Nb8RuAl3C4 (Imm2, no. 44), neutral niobium vacancy (V(Nb)) (site 2 of 4), 32-site supercell, all Δμ = 0 relative to the elemental phases by PBEsol → E_f 3.93 eV
Fe3Co2Pt3Ni4 (Pm, no. 6), neutral nickel vacancy (V(Ni)) (next to 3 Co, 4 Fe, 3 Ni and 2 Pt), 24-site supercell, all Δμ = 0 relative to the elemental phases by MACE-MPA-0 (machine-learned potential) → E_f 1.75 eV
Mg3Zn4O7 (Imm2, no. 44), neutral zinc vacancy (V(Zn)) (site 2 of 2), 28-site supercell, all Δμ = 0 relative to the elemental phases by HSE06 (remark: doubtful: it includes the strain energy of another functional's geometry) → E_f 6.95 eV
Ti2PdN (R-3m), neutral N vacancy, 28-atom cell, from the pure elements by SevenNet-0 (machine-learned potential) → E_f 4.18 eV
Na2Li2SrP2 (R-3m), neutral Na-on-Li antisite, 49-atom cell, from the pure elements by PBEsol → E_f 0.83 eV
Ta3TiVC5 (R3m, no. 160), neutral tantalum vacancy (Vac(Ta)) (site 2 of 3), 40-site supercell, all Δμ = 0 relative to the elemental phases by PET-OMat-S (machine-learned potential) → E_f 5.08 eV
Ba2CuZnO4 (P4/mmm), neutral H interstitial, 32-atom cell, from the pure elements by r2SCAN+D3(BJ) → E_f 0.36 eV
MnPd12Au3 (P4/mmm, no. 123), neutral palladium vacancy (V(Pd)) (site 2 of 5), 32-site supercell, all Δμ = 0 relative to the elemental phases by PBEsol → E_f 1.20 eV
SrZnSbF (P4/nmm, no. 129), neutral antimony vacancy (V(Sb)), 32-site supercell, all Δμ = 0 relative to the elemental phases by SevenNet-0+D3(BJ) (machine-learned potential) → E_f 1.32 eV
Al2B4PAs5 (Cm, no. 8), neutral arsenic vacancy (V(As)) (site 4 of 5), 36-site supercell, all Δμ = 0 relative to the elemental phases by WC (remark: doubtful: it includes the strain energy of another functional's geometry) → E_f 2.36 eV
ordered In0.6Ga0.4Te (C2/m, no. 12), neutral tellurium-on-gallium antisite defect (Te(Ga)), 30-site supercell, all Δμ = 0 relative to the elemental phases by r2SCAN → E_f 0.88 eV
Zr3Ta5C8 (Cm), neutral C vacancy (site 6 of 8), 48-atom cell, from the pure elements by r2SCAN+D3(BJ)-ATM+SOC (remark: doubtful: it includes the strain energy of another functional's geometry) → E_f 0.95 eV
ordered Hf0.8Zr0.2S1.8Te0.2 (P3m1, no. 156), neutral sulfur vacancy (V(S)) (site 5 of 9), 45-site supercell, all Δμ = 0 relative to the elemental phases by r2SCAN+D3(BJ) → E_f 4.59 eV
ordered Hf0.25Zr0.75S1.75Se0.25 (P3m1, no. 156), neutral sulfur vacancy (V(S)) (site 1 of 7), 36-site supercell, all Δμ = 0 relative to the elemental phases by optB88-vdW (remark: doubtful: it includes the strain energy of another functional's geometry) → E_f 3.87 eV
In4Al3AsSb6 (P1, no. 1), neutral arsenic-on-indium antisite defect (As(In)) (site 3 of 4), 28-site supercell, all Δμ = 0 relative to the elemental phases by PBEsol → E_f 1.30 eV
CaV4O8 (P1, no. 1), neutral vanadium vacancy (Vac(V)) (site 2 of 4), 26-site supercell, all Δμ = 0 relative to the elemental phases by r2SCAN (remark: doubtful: the cells may differ in a second way, such as a distortion that only some of them made, so their differences needn't come from the stated change) → E_f 3.70 eV